First-principles data

DFT-r2SCAN run on 2H-barium cobaltite finished: formation energy per atom = -2.05 eV/atom
DFT-PBE run on iron tungstate in P2/c finished: computed VBM–CBM gap = 0.00 eV
DFT-r2SCAN run on tantalum iridium boride TaIr3B in Pm-3m finished: V/N = 13.9 Å³/atom
DFT-PBE run on K-Y-Sn compound KYSn in Pnma finished: computed VBM–CBM gap = 0.58 eV
DFT-PBE run on potassium nickel arsenide K2Ni3As4 in Fmmm finished: formation energy per atom = -0.31 eV/atom
r²SCAN+rVV10 run on Tl2NiVCl6 in Fm-3m finished: bulk modulus K = 48 GPa
DFT-HSE06 run on CsMnFeF6 in P41 finished: bandgap calculated with the HSE06 hybrid functional = 1.59 eV
r²SCAN+rVV10 run on LaC3OI in P-3m1 finished: ρ = 4.70 g cm⁻³, energy relative to competing phases = 83 meV/atom, E_coh per atom = 6.74 eV/atom, Fermi-level density of states = 0.00 per eV per atom
DFT-r2SCAN run on yttrium niobium nitride YNb4N3 in R-3m finished: formation energy per atom = -1.15 eV/atom
PBEsol+U+V (U and V by linear response) run on Mn2VO5 in C2/c, element: Mn finished: maximum atomic moment m_max within PBEsol+U+V = 4.17 Bohr magnetons
r²SCAN+rVV10 run on potassium zirconium selenide KZr2Se6 in Immm finished: net spin moment = 0.00 μB per atom
r²SCAN+rVV10 run on potassium osmium tungsten oxide KOsWO6 in Ima2 finished: ρ = 6.34 g cm⁻³, energy relative to competing phases = 33 meV/atom, E_coh per atom = 5.78 eV/atom